{"formula": "SiHCl₃ adsorbed on the Si-terminated Mo₃Si(110) surface pre-covered by 7.4 Br nm⁻²", "case": "lateral cell area: 1.35 nm²", "xc": "rev-vdW-DF2", "longest Cl-Si bond length within the adsorbate [Å]": 2.05, "Si-H bond length within the adsorbate [Å]": 1.47}